First-principles data

With r2SCAN ΔSCF on r2SCAN+rVV10 geometries, we obtain for a C atom (in C4F6; bonded to 2 F and C, and to C of the surface) of reacted hexafluorobutadiene (turned into C5H3F6 (with CH3 from the slab, on Si)) on α-cristobalite SiO$_{2}$(101) slab terminated by 2.4 Me3SiO and 2.4 OH groups per nm² of surface (coverage 0.61 per nm²) (remark: not checked against measurements; one of several forms of this termination; other products may be lower) a ΔE$_{B}$(C 1s) relative to C coordinated by 2 F and one C in C$_{4}$F$_{6}$ gas of -1.64 eV, an initial-state C 1s CLS vs. C with 2 F and one C as nearest neighbors in C$_{4}$F$_{6}$ vapor of -1.09 eV and a ΔBE_final-state(C 1s) vs. C bonded to 2 F and C in C$_{4}$F$_{6}$(g) of -0.55 eV. Calculations on the reaction Ru(chd)(CO)* → Ru(CO)* + chd* on Ru(0001) (chd: 1,3-cyclohexadiene) with optB88-vdW//rev-vdW-DF2 (remark: this method puts whole depositions too far uphill) yield a reaction energy for separately adsorbed reactants and products of 0.07 eV.